Calculated properties

In6PAs5 [P3m1, No. 156]
functional: optB88-vdW
calculated energy gap between occupied and unoccupied states: 0.000 eV

Ba2H6CoO6 [P2_1/c, No. 14], point defect Cr_Co, 1-in-4 replacement
functional: r2SCAN
calculated energy gap between occupied and unoccupied states: 1.218 eV

ordered SnSe0.5Te0.5 [R-3m, No. 166], point defect Sn_i^{0}, periodic cell with 28 atoms
functional: PBEsol
calculated energy gap between occupied and unoccupied states: 0.000 eV

BiAgSeTe [R3m, No. 160]
functional: LDA
calculated energy gap between occupied and unoccupied states: 0.000 eV

ordered Ge0.1Si0.9 [R3m, No. 160], point defect V_Si^{0} (site 8 of 9), periodic cell with 40 atoms
functional: PBE
calculated energy gap between occupied and unoccupied states: 0.000 eV

C2Si [P3m1, No. 156], point defect Ga_C (site 4 of 4), dopant: Ga, 6.25%
functional: PBEsol
calculated energy gap between occupied and unoccupied states: 0.000 eV

indium gallium aluminum arsenide (InGa3Al2As6) [P3m1, No. 156], point defect Pb_Ga (site 1 of 3), 1-in-12 replacement
functional: PBEsol
calculated energy gap between occupied and unoccupied states: 0.000 eV

CdHg2SeTe2 [P3m1, No. 156], point defect Cl_Se, 1-in-4 replacement
functional: PBEsol
calculated energy gap between occupied and unoccupied states: 0.000 eV